Q: What does B3LYP-D4/C-PCM give for the third transition state in the aqueous cleavage of the Si-Si bond of Si(OH)2F-SiH3 (a cluster model of silicon) by HF2⁻ (3 further explicit waters, etchant at 1 mol/L, associative path; at this point: H transfer)?
A: The Si–Si distance to the leaving group is 4.121 Å and the magnitude of the imaginary wavenumber is 760 cm-1.

Q: What does B3LYP-D4/C-PCM give for the second transition state in the aqueous cleavage of the Si-Si bond of SiH2(OH)-Si(OH)3 (a cluster model of silicon) by water (3 further explicit waters, in pure water, associative path; at this point: Si-Si breaks)?
A: The Si–Si distance to the leaving group is 2.963 Å and the magnitude of the imaginary wavenumber is 88 cm-1.

Task: estimate the B3LYP-D4/C-PCM result for the second transition state in the aqueous cleavage of the Si-Si bond of SiH(SiH3)2-SiH3 (a cluster model of silicon) by water (helped by ethylenediamine) (3 further explicit waters, etchant at 1 mol/L, associative path; at this point: Si-Si breaks and H transfer).
Answer: Si–Si distance to the leaving group 3.120 Å and magnitude of the imaginary wavenumber 918 cm-1

Task: estimate the B3LYP-D4/C-PCM result for the intermediate in the aqueous cleavage of the Si-Si bond of Si(OH)-Si at a corner of a ten-atom cage cut from silicon and capped with H, as on a (111) face (a cluster model of silicon) by OH⁻ (3 further explicit waters, etchant at 1 mol/L, direct path with no adduct; at this point: with the bond broken and a new group on the center).
Answer: Si–Si distance to the leaving group 4.095 Å